{"compound": "α-cristobalite SiO2(101) slab bearing 4.9 single silanols (≡Si-OH) per square nanometer of surface", "system": "band of the symmetric C-H stretch of CH3 bonded to Al (2 modes per cell) at the reacting site after the step O-SiMe3* + AlMe3 → O-AlMe2* + SiMe4 (earlier: SiMe3(NMe2) binds at O-H and loses NMe2 as HNMe2), 1.6 nm² cell", "method": "rev-vdW-DF2", "remark": "the product may have lower forms", "mean bond distance of the stretching bonds [Å]": 1.106}